Calculated properties

Task: estimate the r2SCAN+rVV10 result for BiCo₂Pd (space group P4/nmm) (remark: the magnetic order is undecided).
Answer: max. atomic moment 2.16 μB, μ_0M_s 0.00 T, modulus of the electron spin polarization P(E_F) 0.00 % and E(lowest non-FM order) − E(FM) 0.0 meV per magnetic atom